At the r²SCAN level, Ni17O20Rh2 (P-1) shows a bulk modulus of 207 GPa.
At the r2SCAN+rVV10 level, UO2(SeO3) (uranyl selenite) (P2_1/m) shows a bulk modulus of 34 GPa.
According to r²SCAN, AgO6Ta2 (Pbcn) has a bulk modulus of 134 GPa.
At the r2SCAN+rVV10 level, Ba3CsF3N6O (C2/m) shows a bulk modulus of 36 GPa.
At the r2SCAN+rVV10 level, Li4Cd2Sn2SeS7 (P1) shows a bulk modulus of 28 GPa.
According to r2SCAN+rVV10, AsGeO7Sb (P-1) has a bulk modulus of 64 GPa.
At the r2SCAN+rVV10 level, Cs6Ag3Ta2SbTe12 (Fddd) shows a bulk modulus of 15 GPa.
At the r²SCAN level, Pd3Hg (I4/mmm) shows a bulk modulus of 156 GPa.
At the GGA-PBEsol level, C2LiS2TaTiZr (R3m) shows a bulk modulus of 137 GPa.
At the r2SCAN+rVV10 level, La2Rb2S3 (R-3m) shows a bulk modulus of 23 GPa.
At the GGA-PBEsol level, PScSe (Pnma) shows a bulk modulus of 91 GPa.
According to r²SCAN, Ga8Al7Ge2SiAs14 (Cm) has a bulk modulus of 73 GPa.
According to r2SCAN+U, Ba4CeMn3(PO4)8 (C2/m) has a bulk modulus of 66 GPa.
At the r2SCAN+rVV10 level, Nd4Te3 (I-43d) shows a bulk modulus of 70 GPa.
According to r²SCAN, Ti2NbMo2ReRu (Pnma) has a bulk modulus of 234 GPa.
At the r²SCAN level, Au4BaZn6 (P-6m2) shows a bulk modulus of 89 GPa.
According to r²SCAN, Hf3O20Sn7 (Cmmm) has a bulk modulus of 212 GPa.
According to r²SCAN, YGa3 (P63/mmc) has a bulk modulus of 78 GPa.
At the r²SCAN level, CuMg3S5Y (Cmcm) shows a bulk modulus of 77 GPa.
At the r2SCAN+rVV10 level, LiNbRb2Te4 (Fddd) shows a bulk modulus of 15 GPa.
According to r²SCAN, Be2Si2YZr (P-3m1) has a bulk modulus of 118 GPa.
According to r2SCAN+rVV10, B3INa4O12Si3 (P-43n) has a bulk modulus of 103 GPa.
In experiments on CdTe (phase not stated), the bulk modulus is 42.4 GPa (298 K, adiabatic, from measured elastic constants). At the r2SCAN+rVV10 level, CdTe (Pm-3n) shows a bulk modulus of 33 GPa.
At the r²SCAN level, CuReN2 (P63/mmc) shows a bulk modulus of 273 GPa.